r2SCAN+rVV10 predicts that Rb₂LiTaTe₄ (space group Fddd, orthorhombic) has a quadrupole coupling size (Li) of 0.058 MHz, a highest NQR line (Li) of 0.030 MHz, a field gradient Vzz (Ta) of -4.34 ×10²¹ V/m², a field gradient's asymmetry (Ta) of 0.88, a quadrupole coupling size (Ta) of 333 MHz and a highest NQR line (Ta) of 65.4 MHz.
r2SCAN gives NaGeTaO₅ (space group C2/c, monoclinic) a quadrupole coupling size (Ge) of 9.07 MHz, a highest NQR line (Ge) of 1.44 MHz, a field gradient Vzz (Ta) of -19.3 ×10²¹ V/m², a field gradient's asymmetry (Ta) of 0.60, a quadrupole coupling size (Ta) of 1480 MHz and a highest NQR line (Ta) of 305 MHz.
r2SCAN predicts that Co2Ni4Ga2C (space group P4/mmm) has a quadrupole coupling size (Ga) of 2.24 MHz, a highest NQR line (Ga) of 1.17 MHz, a field gradient Vzz (C) of 0.72 ×10²¹ V/m² and a field gradient's asymmetry (C) of 0.07.
r2SCAN+rVV10 gives InGeS₃ (space group C2/m, monoclinic) a quadrupole coupling size (Ge) of 8.71 MHz and a highest NQR line (Ge) of 1.44 MHz.